TiSi2(001) (Strukturbericht C54, clean surface), surface Ti atom (bonded to H and 8 Si, and to C of the adsorbate; level with the adsorbate-free surface's top heavy atom) beside intact adsorbed dicobalt hexacarbonyl tert-butylacetylene, 0.64 nm⁻² coverage by r²SCAN+rVV10 (remark: the thin slab distorts; the surface is metastable, as it has a lower form; partly dissociated, with a bond stretched by over 18%) => bond length d(Ti-H) 2.07 angstrom, minimum Ti–Si bond length 2.55 angstrom, longest Ti–Si bond 2.96 angstrom, substrate–adsorbate bond distance d(Ti–C) 2.04 angstrom